Calculated properties

| formula | functional | work of separation [J/m²] | shortest distance across [Å] | interface dipole [eV] |
|---|---|---|---|---|
| film of Cu₃NbSe₄(110) [P4̄3m] on RbCl(110) [Fm3̄m] | r2SCAN+rVV10 | 0.559 | 2.20 | 1.29 |